First-principles data

quartz (SiO2) [P3221, trigonal], (Vac_O–Vac_Si) defect complex, charge +1, spin 1/2, about C1 symmetry, nucleus: O with 1 O at 1.32 Å and 1 Si at 1.89 Å, 1.32 Å from the atom with the most spin
functional: DFT-HSE06
remark: this charge is never the stable one
¹⁷O A_iso: -49.1 MHz
uniaxial hyperfine constant b of the oxygen-17 nucleus (A∥ = a + 2b): -77.2 MHz
nuclear quadrupole coupling constant of ¹⁷O: -14.6 MHz
EFG asymmetry (Vxx − Vyy)/Vzz: 0.76
N↑ − N↓ in the atom's Voronoi cell: 0.429 electrons
s-projected spin magnetization within the atom's PAW sphere: 0.009 electrons

monoclinic HfO2 [P21/c], Cr on Hf's site, charge +1, spin 1/2, about C1 symmetry, nucleus: O with 1 Cr at 1.77 Å and 2 Hf at 2.15 to 2.19 Å, 1.77 Å from the atom with the most spin
functional: PBEsol on HSE06 geometries
¹⁷O A_iso: 2.79 MHz
uniaxial hyperfine constant b of the oxygen-17 nucleus (A∥ = a + 2b): -12.2 MHz
nuclear quadrupole coupling constant of ¹⁷O: -3.09 MHz
N↑ − N↓ in the atom's Voronoi cell: 0.039 electrons

sapphire (Al2O3), Fe_Al, charge -1, spin 2, about C1 symmetry, nucleus: O with 3 Al at 1.80 to 1.92 Å and 1 Fe at 2.00 Å, 2.0 Å from the atom with the most spin
functional: r2SCAN on HSE06 geometries
remark: in a test radical the isotropic part was over 25% off the all-electron value
¹⁷O A_iso: -10.4 MHz
uniaxial hyperfine constant b of the oxygen-17 nucleus (A∥ = a + 2b): -2.16 MHz